{"compound": "CuPt-ordered InAs0.5Sb0.5", "space_group": "R3m", "method": "DFT (PBEsol)", "remark": "doubtful", "near-Fermi-level density of states (DOS, window half-width ≈ 0.2 eV) [states/eV per atom]": 0.027}